DFT results

Compound; Theory; Remark; Adsorption energy at the most stable site, relative to the isolated atom (positive = bound) [eV]; Penetration transition-state energy vs. free atom [eV]; Energy change from an adatom on the pristine sheet to the most stable site [eV]; Transition-state energy of through-layer migration, adatom on the pristine layer as reference [eV]
one Ru atom on free-standing monolayer graphene with a single C vacancy at 2% biaxial stretching; HSE06+rVV10 on r2SCAN+rVV10 geometries; the same calculation in r2SCAN+rVV10 missed its lab check; 8.90; -5.81; -7.29; -4.20
one Ga atom on free-standing monolayer 1T-HfS2 with one S vacancy in the upper face; rev-vdW-DF2 on r2SCAN+rVV10 geometries; the same calculation in r2SCAN+rVV10 missed its lab check; 2.32; 0.36; -0.01; 2.66